Calculated properties

crystal; symmetry; theory; density of states at the Fermi level with spin-orbit coupling [per eV per atom]
TaNb2Te6; Cm; r²SCAN+rVV10; 0.36
orthorhombic Sr3Mg2Au3In; #38; r²SCAN; 0.56
cubic MgAuGe; #216; r²SCAN; 0.34
Au2Zn2Bi; I4/mmm; r²SCAN; 0.40
monoclinic SbP4O12; #15; r²SCAN; 0.15
monoclinic Ag2Ir3O8; #12; r²SCAN; 0.61
orthorhombic La4ZnSn3; #25; r²SCAN; 0.54
monoclinic Zr2Te3; #12; r²SCAN+rVV10; 0.49
tetragonal AuInTe2; #115; r²SCAN+rVV10; 0.005
tetragonal LaIrPtGe2; #129; r²SCAN; 0.34
HfCoPd2; P4/mmm; r²SCAN; 0.31
La2Rh4SbAs3; P-4m2; r²SCAN; 0.54
orthorhombic La4Ni3Sn8; #25; r²SCAN; 0.45
hexagonal CeAuPb; #194; r²SCAN; 0.28
monoclinic Ba2AuGe; #11; r²SCAN; 0.62
Hf6RuAs2; P-62m; r²SCAN; 0.71